First-principles data

PdZr₂S₄ (Fd-3m) / DFT (r2SCAN) / mean Bader charge (Pd) 0.26 e / mean Bader charge (Zr) 2.11 e / mean Bader charge (S) -1.12 e
Pt6GaSb (P4/mmm) / DFT (r2SCAN) / nearest neighbours (Pt–Ga) 2.76 Å / nearest neighbours (Pt–Pt) 2.76 Å / nearest neighbours (Pt–Sb) 2.82 Å
Ti₃NbC₂As₂ (P3m1) / DFT (r2SCAN) / interband ε2 (0.5 eV) 60 / interband ε2 (0.75 eV) 37 / interband ε2 (1 eV) 30 / interband ε2 (1.25 eV) 28 / interband ε2 (1.5 eV) 25 / interband ε2 (2 eV) 17
Ba₂MnCl₆ (P2₁/c) / hybrid DFT (HSE06) / theoretical least direct gap 5.18 eV
V4WCr3 (Pmmm) / DFT (r2SCAN) / formation energy 0.0 eV/atom
Mg4ZrNb3N8 (R-3m) / DFT (r2SCAN) / reflectance (450 nm) 33 % / reflectance (550 nm) 19 % / reflectance (633 nm) 10 % / reflectance (650 nm) 8 %
Sr2PdZnAl6 (R-3) / DFT (r2SCAN) / nearest neighbours (Pd–Al) 2.50 Å / nearest neighbours (Zn–Al) 2.68 Å / nearest neighbours (Sr–Pd) 3.29 Å
InAsSe₃ (Cmc2₁) / GW (G0W0 from r²SCAN) / theoretical band gap 1.3 eV